First-principles data

According to HSE, tetragonal Cu3(NH3)4Br4 (I4/m) has a total magnetic moment per atom of 0.00 Bohr magnetons per atom.